SrAu₂In (R3̄m) / HSE06 / electronic density of states near the Fermi level (within about 0.4 eV): 0.390 states/eV per atom
Pt4ZnAu3 (Fmm2) / PET-OMAD-S (machine-learned potential) / E_form: -0.1 eV atom⁻¹
RhNi₄Al₅ (P4/mmm) / HSE06 / electronic density of states near the Fermi level (within about 0.2 eV): 0.286 states/eV per atom
scandium monoselenide (P6̄m2), Br atom occupying a Se lattice site (Br_Se), 1 out of 18 / PET-OMat-S (machine-learned potential) / energy of substitution: 0.9 eV
BaYSe₂F (P4/mmm), Sr atom occupying an Y lattice site (Sr_Y), 1 out of 8 / HSE06 / calculated largest gap near EF: 2.435 eV / calculated energy separation between the highest filled and lowest empty states: 0.000 eV
SrCaMnSe₃ (Cmcm), neutral Se-site vacancy (V_Se) (6-fold site), cell size N_atoms = 36 / PBEsol+DMFT (remark: not the ground state) / largest lasting magnetic moment of any d shell in the paramagnetic regime: 4.804 Bohr magnetons / maximum instantaneous local moment of a d shell: 4.825 Bohr magnetons
NaNpCO₅ (Pmn2₁), neutral O-site vacancy (V_O) (site 4 of 4), cell size N_atoms = 32 / MS1 / net μ_spin per cell: 8 Bohr magnetons / maximum local spin moment: 2.048 Bohr magnetons
Nb₄AlB (P4/mcc) / r2SCAN / volume: 16 Å3/atom